[PET-OMAD-S (machine-learned potential)] Sc4Sb4SeS3 in I4mm (remark: doubtful: the cell and its end members may not have kept one structure): energy of mixing ΔE_mix (reference states: ScSbS and ScSbSe, both in space group P4/nmm) = 5.795 meV per atom